- CaScMo$_2$O$_8$ (I-4, No. 82): r²SCAN+U computed minimum direct band gap 1.51 eV
- Na$_2$Cr$_2$TiSe$_6$ (C2/m, No. 12): HSE computed minimum direct band gap 1.32 eV
- KMgInCl6 (P-31c): r²SCAN+rVV10 computed minimum direct band gap 4.58 eV
- LaTaS$_4$ (I4$_1$/amd, No. 141): HSE computed minimum direct band gap 2.56 eV, computed E$_g$^SOC 2.49 eV, computed direct band gap with SOC 2.57 eV
- MnGaBr2F (P4/mmm): HSE computed minimum direct band gap 2.58 eV
- Rb$_2$CaIrO$_6$ (Fm-3m, No. 225): HSE computed minimum direct band gap 1.08 eV
- cubic RbNiF3 (Pm-3m): HSE computed minimum direct band gap 6.15 eV
- Rb$_4$GaBr$_5$ (I4, No. 79): HSE computed minimum direct band gap 4.40 eV, computed E$_g$^SOC 4.36 eV
- AuInCr$_4$S$_8$ (F-43m, No. 216): HSE computed minimum direct band gap 0.95 eV, computed E$_g$^SOC 0.91 eV
- CuCrSe$_2$ (R3m, No. 160): HSE computed minimum direct band gap 1.68 eV
- CsAmSe$_2$ (R-3m, No. 166): HSE computed minimum direct band gap 1.66 eV
- C$_2$H$_7$N$_7$O$_3$ (Fdd2, No. 43): HSE computed minimum direct band gap 5.06 eV, computed E$_g$^SOC 4.98 eV
- C$_{22}$H$_{18}$Ag$_4$N$_4$O$_8$ (P-1, No. 2): HSE computed minimum direct band gap 3.11 eV, computed E$_g$^SOC 3.04 eV
- SrInTaO5 (C2/c): HSE computed minimum direct band gap 4.39 eV, computed E$_g$^SOC 4.36 eV, computed direct band gap with SOC 4.39 eV
- KIrZnH$_6$ (P312, No. 149): r²SCAN computed minimum direct band gap 3.48 eV, computed E$_g$^SOC 2.84 eV
- ZnSiF$_6$ (R-3, No. 148): HSE computed minimum direct band gap 8.77 eV, computed E$_g$^SOC 8.60 eV
- MgMn3TiO8 (C2/m): r²SCAN+U computed minimum direct band gap 1.37 eV
- Ga$_4$VO$_8$ (C2/m, No. 12): HSE computed minimum direct band gap 3.19 eV
- Ba$_2$CeTa$_2$N$_6$ (I4/mmm, No. 139): r²SCAN computed minimum direct band gap 1.32 eV, computed E$_g$^SOC 1.09 eV
- ZrOTe (P4/nmm, No. 129): r²SCAN+rVV10 computed minimum direct band gap 1.13 eV, computed E$_g$^SOC 0.61 eV
- Ag$_3$RhF$_8$ (C222, No. 21): HSE computed minimum direct band gap 0.41 eV
- Rb₂Ni₂US₄ (No. 12): HSE computed minimum direct band gap 1.47 eV
- CrAm$_6$Si$_2$S$_{14}$ (P3, No. 143): HSE computed minimum direct band gap 0.14 eV
- Ca$_2$Sn$_3$O$_8$ (C2/m, No. 12): GW (G₀W₀@r²SCAN) computed minimum direct band gap 5.28 eV, quasiparticle weight at the valence band maximum 0.77, quasiparticle weight at the conduction band minimum 0.84, computed E$_g$^SOC 4.98 eV, computed direct band gap with SOC 5.28 eV
- KMnTiSe$_3$ (P-1, No. 2): HSE computed minimum direct band gap 1.65 eV
- GdFeO3-type YTiO$_3$: GW (G₀W₀@HSE06) computed minimum direct band gap 2.65 eV, computed E$_g$^SOC 2.55 eV, energy separation between the spin-up and spin-down valence band maxima 3.77 eV, magnitude of the conduction-band-edge exchange splitting 0.27 eV, quasiparticle weight at the valence band maximum 0.75, quasiparticle weight at the conduction band minimum 0.76; vs measured: band gap 1.0 eV (Mott gap, approximate)
- VSe$_2$ (Cmce, No. 64): r²SCAN+rVV10 computed minimum direct band gap 0.63 eV
- C$_4$H$_{11}$NO$_2$ (P2$_1$/c, No. 14): HSE computed minimum direct band gap 6.89 eV, computed E$_g$^SOC 6.89 eV
- Li$_3$GaGeO$_5$ (Pna2$_1$, No. 33): HSE computed minimum direct band gap 5.29 eV, computed E$_g$^SOC 5.29 eV
- Sm$_{10}$S$_{19}$ (P4$_2$/n, No. 86): HSE (remark: 4f levels left out) computed minimum direct band gap 1.18 eV
- Sc$_2$Ni$_2$BiSb (Pm, No. 6): HSE computed minimum direct band gap 0.32 eV, computed E$_g$^SOC 0.24 eV, computed direct band gap with SOC 0.25 eV
- C$_4$H$_{10}$CuN$_2$O$_4$ (C2/m, No. 12): HSE computed minimum direct band gap 4.13 eV